Calculated properties

With r²SCAN+rVV10, we obtain for a freestanding (001)-oriented HfO2 thin film 6 cation layers thick, cut from the ferroelectric orthorhombic Pca2_1 phase (polar axis along c, 1×2 cell of 52 Å² with 1 Ba on Hf sites in the middle layers, 1 O vacancy, and 2 each of OH⁻ added on the positive face and H⁺ on the negative face) (remark: not checked against measurements; the doped film is only metastable; includes a lasting rearrangement of the host; sensitive to the arrangement of H; the k-mesh can miss a band edge) an ionization energy I at the face with positive polarization charge of 6.41 eV, an ionisation energy at the polarisation's negative face of 5.80 eV, an Eea (positively polarised face) of 2.33 eV, an electron affinity of the negative polar surface of 1.72 eV and a calculated Eg (counting any surface states) of 4.08 eV.

Calculations on C2H4 adsorbed on hydroxylated m-HfO2(-111), 2.3 terminal + 2.3 bridging OH nm⁻² (adsorbed as the whole molecule, 0.76 per square nanometre) with r²SCAN+rVV10 yield a total Bader charge summed over the adsorbate atoms, net of nuclear charge of 0.03 e and a change in vacuum level on adsorption of -0.12 eV.

Calculations on the gas-phase dissociation GaMe3(AsH3) → GaMe2(AsH3) + CH3 with ωB97M-V//ωB97X-D3(BJ) (remark: not checked against measurements) yield an energy required to break the bond at T = 0 K of 3.28 eV.

Calculations on B_i migration in bixbyite Y2O3 (path: the lowest for long-range travel, charge +3) with DFT-HSE06 (remark: a rival form or path lies close; not checked against measurements) yield a lowest principal value of the elastic dipole difference, saddle point minus orientation-averaged ground state (positive = expansive) of -10.3 eV, an intermediate principal component of the activation elastic dipole, saddle point minus orientation-averaged ground state (positive if it expands the crystal) of 1.4 eV and a maximum eigenvalue of the elastic dipole difference P_saddle − ⟨Pgs⟩, with ⟨ ⟩ the average over orientations (positive = expansive) of 2.2 eV.

Calculations on the reaction I* + H* → HI(g) (recombinative desorption) at two bonded surface atoms (Si-I and Si-H) on otherwise H-passivated Si(110) surface (1.25 nm² slab cell) with rev-vdW-DF2//r²SCAN+rVV10 (remark: r2SCAN+rVV10 missed its lab check on barriers) yield an E_act of 2.73 eV.

With RPBE, we obtain for In in I4/mmm, #139 (body-centred tetragonal structure, in tension along [110], other stresses relaxed) (remark: not checked against measurements; in r2SCAN the structure is unstable, or nearly so, even before it's strained; the functionals may not fail in the same way; earlier instabilities weren't tested; the crystal gives way abruptly) an engineering tensile strain at peak stress of 20.3 %.

Calculations on the step in which adsorbed CH2C(CH2)CHO and adsorbed O react to give adsorbed CH2C(CH2)CO and adsorbed OH on Ru(10-11) with harmonic transition-state theory on RPBE//rev-vdW-DF2 yield a log10 of the forward rate coefficient in s⁻¹ per surface site at 200 °C, for unit coverages of the reactants of -0.2, a log10 of the forward rate coefficient in s⁻¹ per surface site at 300 °C, for unit coverages of the reactants of 2.2, a log10 of the forward rate coefficient in s⁻¹ per surface site at 400 °C, for unit coverages of the reactants of 3.9 and a log₁₀(k_−1/s⁻¹), reverse step, per site with θ = 1 for each reacting adsorbate, T = 300 °C of 5.9.

With rev-vdW-DF2, we obtain for solid Zr(C15H28N3)(hmds)(NMe2)2 (C15H28N3 has SMILES CN(C)C(=NC1CCCCC1)[N-]C1CCCCC1) (molecular crystal, space group P-1, 2 formula units per primitive cell) (remark: this method missed its lab check on differences between like compounds; this functional's sublimation energies depend on the pseudopotentials) an E_sub (no ZPE or thermal corrections) of 163.5 kJ mol⁻¹, a sublimation enthalpy at 298 K from the static energy with a −2RT correction of 158.6 kJ mol⁻¹, an energy required to separate the crystal into isolated molecules frozen at their crystal geometry of 169.6 kJ mol⁻¹ and a negative of the monomer deformation energy in the crystal (−E_def) of -6.1 kJ mol⁻¹.

Calculations on the bcc Mo(110) / about 10 Å of melt-quenched TaN / fcc Cu(111) junction (the lowest in energy of 3 small samples, listed from the bottom up, matched at 11:14 surface cells, strained by up to 1.7%, each crystal's close-packed rows turned from the last one's by 4°) with RPBE (remark: the same calculation in r2SCAN missed its lab check; a learned potential made the glass) yield a W_sep,rigid at the weakest cut of 2.06 J/m², a relaxed separation work at the cut weakest under rigid separation of 1.94 J/m², an unrelaxed work of separation of the lower Mo/TaN interface of 4.53 J/m² and an unrelaxed Wad, TaN/upper Cu of 2.67 J/m².

Calculations on NiCp2 adsorbed on Ni/Si-terminated NiSi(111) precovered with 2.6 H per nm² (simulation cell of 1.54 nm² in the surface plane) with rev-vdW-DF2 yield a nearest surface Si distance from adsorbate C of 1.96 Å, a longest Ni-C bond length in the adsorbate of 2.15 Å and a longest carbon-carbon bond length in the adsorbate of 1.56 Å.

Calculations on a free-standing (110) slab of nonpolar orthorhombic (Pbcn) Hf0.5Zr0.5O2 with 2 cation layers (Miller indices referred to a 5.0 × 5.7 × 5.2 Å cell, alternating Hf and Zr planes, clean surface) with r²SCAN+rVV10 (remark: not checked against measurements; the film left that phase as it relaxed, and what it became depends on the search) yield a slab energy in excess of the bulk crystal divided by the total area of both surfaces of 1.606 J/m², a ΔE_tot w.r.t. the bulk P21/c phase of 1116.4 meV per cation and an absolute vacuum-level difference between the two surfaces of 0.00 eV.

Calculations on diffusion of the Si self-interstitial along the coincidence interface of C54 TiSi2(001) with Si-terminated 3C-SiC(111) (SiC strained 1.6% and 1% to fit a 3:7 ratio of surface cells at 10.7° rotation, in the setting with a shortest and c longest) with RPBE (remark: the same calculation in r2SCAN missed its lab check; an idealized interface; may depend on the cell's width) yield an activation energy for migration along [110] of 0.91 eV, an in-plane hopping barrier perpendicular to [110] of 0.91 eV, a lowest-direction migration energy relative to bulk of 0.83 eV and a migration barrier in the easiest direction minus the bulk's, plus the segregation energy of 0.04 eV.

Calculations on Au migration along the Σ9 (221)[1-10] symmetrical tilt grain boundary in fcc Cu with DFT-r2SCAN (remark: this method missed its lab check) yield a [11-4] diffusion activation energy, migration plus any defect formation of 1.10 eV.

With DFT-r2SCAN, we obtain for vacancy-compensated Ca-doped Pca2₁ Hf0.5Zr0.5O2, Ca on 3.12% of cation sites and vacancies on 1.56% of O sites ((111) layer biaxially strained by +3%, one Zr16Hf15CaO63 quasirandom cell, no configurational averaging) (remark: not checked against measurements) a tr(ε^S)/3 (static, relative) of 29.9, an ε⊥ (static, normal to the film plane, fixed strain) of 28.2, a tr(ε∞)/3 of 4.78, a low-frequency dielectric constant along [100], the long axis, at constant strain of 22.2, a constant-strain static dielectric constant, b-axis component of 31.9 and a κ along the polar axis c (static, fixed strain) of 35.7.

With DFT-r2SCAN, we obtain for N occupying the oxygen site in amorphous 2:1:1 In-Ga-Zn oxide (remark: a learned potential made the glass; not checked against measurements, and a related check on crystals missed) a site-to-site standard deviation of the oxygen vacancy filling energy (from ½N2, charge 0 → -1, EF at the conduction band minimum) of 0.55 eV and a site-to-site standard deviation of the oxygen vacancy filling energy (from ½N2, charge +2 → -1, EF at the conduction band minimum) of 0.60 eV.

Calculations on the reaction O-[C5H13O2Si]* + MoO2Cl2 → O-MoOCl2(O[C5H13O2Si])* at a full inhibitor layer of trimethoxy(propyl)silane (bound by Si(nPr)(OMe)3 + H* → SiC5H13O2* + CH4O; 2.8 per nm²), less one molecule per cell, on amorphous SiO2 surface bearing 4.1 OH groups per nm² (1.45 nm² supercell, gas pressure 10 Pa) with transition-state theory on HSE06-D3(BJ)//r²SCAN+rVV10 (remark: not checked against measurements; from a constrained structure, not a true saddle; one patch of a glass that a learned potential made; the product can fall back, so it assumes a further step that takes 1 s; the slab has a lower form; the true top may be higher; with estimated vibrations) yield a log10 of the site-normalised net rate (s⁻¹) at 250 °C, parallel reactions not considered of -11.3, a log10 of the site-normalised net rate (s⁻¹) at 400 °C, parallel reactions not considered of -11.8 and a log10 of the site-normalised net rate (s⁻¹) at 550 °C, parallel reactions not considered of -12.1.

Calculations on (dimethylamino)trimethylsilane adsorbed on native oxide of molybdenum, modeled as amorphous MoO3 with 4.1 OH per nm² (1.46 nm² supercell, gas pressure 10 Pa) with transition-state theory on optB88-vdW//r²SCAN+rVV10 (remark: not checked against measurements; a lower, reacted state exists; an electron probably moves on adsorption; one patch of a glass that a learned potential made; the adsorbed molecule is an ion) yield a log₁₀ of the equilibrium fractional surface coverage of the undissociated molecule at 250 °C, reactions excluded of -3.8.

With ωB97M-V//PBE0-D3(BJ), we obtain for the gas-phase reaction Rh(acnac)3 → Rh(acnac)2 + acnac (acnac: 4-methylamino-3-penten-2-onato) (remark: not checked against measurements) a bond dissociation energy at 298 K (as an enthalpy) of 283.7 kJ mol⁻¹, a free energy change ΔG for the reaction at 298 K, 1 bar of 211 kJ mol⁻¹, a free energy change ΔG for the reaction at 500 K, 1 bar of 162 kJ mol⁻¹ and a free energy change ΔG for the reaction at 700 K, 1 bar of 113 kJ mol⁻¹.

Calculations on Rh2Si in Pnma, #62 with optB88-vdW//rev-vdW-DF2 yield a formation enthalpy at 298 K including harmonic vibrational contributions of -0.636 eV atom⁻¹.

With r²SCAN-D4//ωB97X-D3(BJ), we obtain for the gas-phase dissociative ionization e⁻ + GeMe2(CF3) → GeMe(CF3)⁺ + CH3 + 2 e⁻ (remark: not checked against measurements) a thermochemical threshold at 0 K of 10.72 eV.

Calculations on the aqueous cleavage of the Si-Cl bond of Si(SiH3)3-Cl (a cluster model of silicon after a halogen's etch) by acid hydrolysis with H3O⁺ (3 further explicit waters, etchant at 1 mol/L, associative path) with LC-ωPBE-D3(BJ)/SMD//B3LYP-D4 (remark: this method missed its lab check; the change with temperature is unreliable; probably too high, as the hydronium must stay beside the bond) yield a decadic logarithm of the Eyring–Polanyi rate per bond in s⁻¹ at 80 °C with etchant at 1 mol dm⁻³ of -0.9 and a decadic logarithm of the Eyring–Polanyi rate per bond in s⁻¹ at 160 °C with etchant at 1 mol dm⁻³ of -0.3.

Calculations on the gas-phase dissociative ionization e⁻ + HfCl(NMe2)3 → HfCl(NMe2)2⁺ + NMe2 + 2 e⁻ with PBE0-D3(BJ)//ωB97X-D3(BJ) (remark: not checked against measurements) yield a thermochemical threshold at 0 K of 10.01 eV.

Calculations on Co on the Ga site in GaN (charge 0, spin 2, about Cs symmetry, nucleus: Ga with 4 N at 1.94 to 1.95 Å, 3.18 Å from the atom with the most spin, mean of 2 alike, the lower in isotropic coupling's size of 2 such) with r²SCAN on HSE06 geometries (remark: the isotropic part lacks core polarization; in a test radical the isotropic part was over 25% off the all-electron value) yield a Fermi contact term for ⁶⁹Ga of 0.20 MHz and an axial hyperfine coupling constant b of ⁶⁹Ga (with A∥ = a + 2b) of 0.83 MHz.

With binary-encounter-Bethe (BEB) theory on Hartree-Fock orbitals with an ωB97M-V threshold, we obtain for gaseous SiMe3Et (name: ethyltrimethylsilane) (remark: not checked against measurements) a total ionization cross section at an incident electron energy of 10 eV of 0.0100 Å², a total ionization cross section at an incident electron energy of 12 eV of 0.390 Å², a total ionization cross section at an incident electron energy of 15 eV of 1.73 Å², a total ionization cross section at an incident electron energy of 20 eV of 5.90 Å², a total ionization cross section at an incident electron energy of 30 eV of 11.8 Å² and a total ionization cross section at an incident electron energy of 50 eV of 16.7 Å².